First-principles data

HSE06, as a correction to r2SCAN+rVV10 predicts that the (010) surface of K2AlAsS (Pbam, No. 55) has an ionisation energy calculated with HSE06 of 3.13 eV and a hybrid-functional (HSE06) electron affinity at the most stable facet of 0.49 eV.
HSE06, as a correction to r2SCAN predicts that the (10-1) surface of Sc2ZrO5 (C2/c, No. 15) (against: GaAs) (remark: about 0.6 eV more on a face of like energy) has an ionisation energy calculated with HSE06 of 7.97 eV and an electron affinity (EA) from the HSE06 hybrid functional of 2.42 eV.
HSE06, as a correction to r2SCAN+rVV10 predicts that the (110) surface of InGaTeO6 (P42nm) (remark: about 0.7 eV more on a face of like energy) has an ionisation energy calculated with HSE06 of 9.05 eV and an electron affinity (EA) from the HSE06 hybrid functional of 6.33 eV.
HSE06, as a correction to r2SCAN+rVV10 predicts that the (010) surface of InNHBr (Pmn21, No. 31) has an ionisation energy calculated with HSE06 of 7.17 eV and a hybrid-functional (HSE06) electron affinity at the most stable facet of 4.56 eV.
HSE06, as a correction to r2SCAN+rVV10 predicts that the (010) surface of CsPrMgTe3 (Cmcm, No. 63) (against: GaAs) (remark: 4f levels left out) has an ionisation energy calculated with HSE06 of 3.66 eV and an electron affinity (EA) from the HSE06 hybrid functional of 1.39 eV.
HSE06, as a correction to r2SCAN+rVV10 predicts that the (001) surface of V2O5 (C2/m, No. 12) has an ionisation energy calculated with HSE06 of 10.56 eV and an electron affinity (EA) from the HSE06 hybrid functional of 8.58 eV. As measured, V2O5 (Pmmn) has an electron affinity of 6.46 eV.
HSE06, as a correction to r2SCAN+rVV10 predicts that the (100) surface of InMoO4(OH) (P-1, No. 2) has an ionisation energy calculated with HSE06 of 10.16 eV and a hybrid-functional (HSE06) electron affinity at the most stable facet of 5.24 eV.
HSE06, as a correction to r2SCAN+rVV10 predicts that the (0001) surface of Na2BaBi3TcO13 (R3, No. 146) has an ionisation energy calculated with HSE06 of 7.00 eV and a hybrid-functional (HSE06) electron affinity at the most stable facet of 4.88 eV.
HSE06, with the vacuum from r2SCAN+rVV10 predicts that the (111) surface of Hg(NO3)2 (Pa-3, No. 205) has an ionisation energy calculated with HSE06 of 9.18 eV and a hybrid-functional (HSE06) electron affinity at the most stable facet of 5.35 eV.
HSE06, as a correction to r2SCAN+rVV10 predicts that the (010) surface of Zn2SnGeN4 (Pmn21, No. 31) has an ionisation energy calculated with HSE06 of 6.08 eV and a hybrid-functional (HSE06) electron affinity at the most stable facet of 4.11 eV.
HSE06, as a correction to r2SCAN+rVV10 gives the (110) surface of CdAs2 (I4122, No. 98) (remark: about 0.7 eV more on a face of like energy) an ionisation energy calculated with HSE06 of 4.51 eV and a hybrid-functional (HSE06) electron affinity at the most stable facet of 3.58 eV.
HSE06, as a correction to r2SCAN gives the (102) surface of ScGaO3 (Pnma, No. 62) (against: SiC) (remark: about 0.6 eV less on a face of like energy) an ionisation energy calculated with HSE06 of 8.53 eV and an electron affinity (EA) from the HSE06 hybrid functional of 2.31 eV.
HSE06, as a correction to r2SCAN+rVV10 gives the (010) surface of PbAsO2I (Cc) (against: water) an ionisation energy calculated with HSE06 of 6.55 eV and an electron affinity (EA) from the HSE06 hybrid functional of 3.83 eV.
HSE06, as a correction to r2SCAN+rVV10 gives the (130) surface of Ba4LaAsS4 (I4/m, No. 87) an ionisation energy calculated with HSE06 of 3.72 eV and a hybrid-functional (HSE06) electron affinity at the most stable facet of 2.31 eV.
HSE06, as a correction to r2SCAN+rVV10 predicts that the (110) surface of Cs2MgGeTe2Se2 (P-421m, No. 113) has an ionisation energy calculated with HSE06 of 3.47 eV and a hybrid-functional (HSE06) electron affinity at the most stable facet of 1.40 eV.
HSE06, as a correction to r2SCAN+rVV10 predicts that the (001) surface of W2Mo7Se4S62 (C2, No. 5) (against: water) has an ionisation energy calculated with HSE06 of 5.90 eV and an electron affinity (EA) from the HSE06 hybrid functional of 3.53 eV.
HSE06, as a correction to r2SCAN+rVV10 gives the (100) surface of Li2Ca(CO3)2·2H2O (P21/c) an ionisation energy calculated with HSE06 of 7.01 eV and an electron affinity (EA) from the HSE06 hybrid functional of -0.13 eV.
HSE06, as a correction to r2SCAN+rVV10 gives the (001) surface of Ga6SnO10F2 (C2/m, No. 12) an ionisation energy calculated with HSE06 of 11.23 eV and an electron affinity (EA) from the HSE06 hybrid functional of 7.29 eV.
HSE06, as a correction to r2SCAN+U+rVV10 gives the (110) surface of alpha-NiMoO4 (C2/m) (remark: about 1.2 eV less on a face of like energy) an ionisation energy calculated with HSE06 of 8.62 eV and a hybrid-functional (HSE06) electron affinity at the most stable facet of 4.58 eV.
HSE06, as a correction to r2SCAN+rVV10 gives the (010) surface of GeSi19C20 (Pm, No. 6) an ionisation energy calculated with HSE06 of 6.14 eV and an electron affinity (EA) from the HSE06 hybrid functional of 3.04 eV.
HSE06, as a correction to r2SCAN+rVV10 gives the (0001) surface of Sn(SO4)(SeO4) (P-3, No. 147) an ionisation energy calculated with HSE06 of 10.74 eV and a hybrid-functional (HSE06) electron affinity at the most stable facet of 6.27 eV.
HSE06, with the vacuum from r2SCAN+rVV10 gives the (0001) surface of Ag2HfCl6 (R-3, No. 148) an ionisation energy calculated with HSE06 of 8.17 eV and a hybrid-functional (HSE06) electron affinity at the most stable facet of 3.62 eV.
HSE06, as a correction to r2SCAN+rVV10 gives the (001) surface of RbAgTe (P4/nmm) an ionisation energy calculated with HSE06 of 2.41 eV and a hybrid-functional (HSE06) electron affinity at the most stable facet of 0.68 eV.
HSE06, as a correction to r2SCAN+rVV10 predicts that the (0001) surface of MoSe2 (P-6m2, No. 187) (against: water) has an ionisation energy calculated with HSE06 of 5.54 eV and an electron affinity (EA) from the HSE06 hybrid functional of 3.88 eV.
HSE06, as a correction to r2SCAN+rVV10 predicts that the (001) surface of Tb6IrI10 (P-1, No. 2) (remark: 4f levels left out) has an ionisation energy calculated with HSE06 of 4.30 eV and an electron affinity (EA) from the HSE06 hybrid functional of 3.84 eV.
HSE06, with the vacuum from r2SCAN+rVV10 gives the (010) surface of SbO(AsO4) (P212121, No. 19) an ionisation energy calculated with HSE06 of 10.74 eV and a hybrid-functional (HSE06) electron affinity at the most stable facet of 6.65 eV.
HSE06, as a correction to r2SCAN+rVV10 predicts that the (100) surface of GaCl3 (P21/c) (against: GaAs) (remark: about 0.4 eV less on a face of like energy) has an ionisation energy calculated with HSE06 of 9.05 eV and an electron affinity (EA) from the HSE06 hybrid functional of 3.66 eV.
HSE06, as a correction to r2SCAN+rVV10 predicts that the (10-1) surface of Sr2Cu2MgTiS6 (P21/c, No. 14) (against: TiO2) has an ionisation energy calculated with HSE06 of 4.55 eV and an electron affinity (EA) from the HSE06 hybrid functional of 3.44 eV.